compound	symmetry	system	method	remark	work function [eV]	experimental value
RhCoAl2	Fm-3m	(110) surface, 16.4 Å film	DFT-PBEsol	-	5.0	-
Mo9W2	C2/m, #12	(100) face, 9.6 Å film	DFT (r2SCAN)	-	4.4	-
Al2CuPt3	P4/mmm, #123	(110) face, 8.0 Å film	r2SCAN+SOC	-	5.0	-
PbCa	P4/mmm, #123	(110) face, 10.1 Å film	r2SCAN+SOC	-	2.8	-
RbK2OsO4	I-4m2	(100) surface, 12.7 Å film	WC	-	3.0	-
Al2ZnAu8	P-1, #2	(001) face, 6.6 Å film	DFT (r2SCAN)	-	4.7	-
Pt2Fe	-	film with its surfaces parallel to the (10-10) planes, about 13 Å thick, with Ru for the outermost Fe	DFT (r2SCAN)	doubtful	5.3	-
Al4CuAg2Ir	P3m1, #156	(11-20) face, 4.2 Å film	DFT-PBEsol	-	4.5	-
AlZn4La5	P4/mmm, #123	(110) face, 10.4 Å film	r2SCAN+SOC	-	2.9	-
VMo3	-	(010) film, about 9 Å thick ({110} on the underlying cubic axes), with Nb for the outermost V	vdW-DF3-opt2	-	4.9	-
Al2FeSc	P4/mmm, #123	(110) face, 6.2 Å film	DFT (r2SCAN)	-	3.7	-
In2YBa	P4/mmm, #123	(110) face, 5.5 Å film	DFT (LDA)	-	3.2	-
V5Ge	Cmmm, #65	(010) face, 12.2 Å film	optB88-vdW	-	4.9	-
Fe2Ir	C2/m	(100) surface, 16.7 Å film	hybrid DFT (HSE06)	-	4.2	-
Pd4BaB	Pnma, #62	(001) face, 6.0 Å film	r2SCAN+SOC	-	2.8	-
Y3CTe	Cmcm	(110) surface, 14.6 Å film	DFT-PBEsol	-	3.0	-
TaB	Cmcm, #63	(100) face, 8.2 Å film	BEEF-vdW	-	4.5	TaB (Cmcm): work function = 2.89 eV
PtLa2Si2	C2/m, #12	(010) face, 4.3 Å film	HSE03	-	2.4	-
FeNi3	R-3m, #166	(11-20) face, 6.2 Å film	DFT-PBEsol	-	4.5	-
Zn2PdNb	P4/mmm, #123	(110) face, 4.1 Å film	hybrid DFT (HSE06)	-	4.3	-
Cs2TaI6	Fm-3m	(111) surface, 6.6 Å film	DFT-PBEsol	-	3.9	-
Pd3Mg2Sb	-	film with its surfaces parallel to the (11-20) planes, about 9 Å thick (on the ordered crystal's own axes), with Ca for the outermost Mg	hybrid DFT (HSE06)	-	2.8	-
AuPdSrAs2	-	film with its surfaces parallel to the (100) planes, about 9 Å thick (on the ordered crystal's own axes), with Cu for the outermost Au	DFT-PBEsol	-	4.0	-
SrZnGa2	Cmcm	(110) surface, 8.5 Å film	DFT (r2SCAN)	-	2.2	-
AlPdY	Pnma, #62	(001) face, 15.3 Å film	HSE03	-	3.2	-
GaNiV4	Cmmm, #65	(100) face, 7.8 Å film	DFT (r2SCAN)	-	4.5	-
Ni2Ir	I4/mmm, #139	(001) face, 10.3 Å film	hybrid DFT (HSE06)	-	4.7	-
Zn2Rh5Ti	I4/mmm, #139	(100) face, 7.8 Å film	HSE12	-	4.7	-
Nb2MnS6	C2/m, #12	nanosheet, 2 layers	hybrid DFT (HSE06)	not the ground state	6.0	-
Nb2ScB4	Immm, #71	(010) face, 8.4 Å film	DFT (r2SCAN)	-	4.3	-
SnIn2Rh2	P4/mbm, #127	(101) face, 11.4 Å film	DFT (r2SCAN)	-	4.5	-
Zn7Ir3	C2/m, #12	(100) face, 13.3 Å film	DFT-PBEsol	-	4.9	-